DFT results

r²SCAN predicts that Mg3Pd3Au2 (112) (Pmmm) has an E_vac − EF of 4.4 eV.
r²SCAN predicts that Cr3Si-type Mo3Sn (310) has an E_vac − EF of 4.3 eV.